- Au (Im-3m): r2SCAN+SOC (remark: doubtful: it includes the strain energy of another functional's geometry) E − E_fcc 24.59 meV per atom
- hexagonal close-packed Al: EAM (force field) E − E_fcc 19.01 meV per atom